Simulation summary

[PBEsol] Co4Pd [#166]: mean density of states in a window of roughly ±0.2 eV centred on EF = 0.954 states/eV per atom, degree of spin polarisation around EF = -65.51 %, maximum site-projected spin moment = 1.789 μB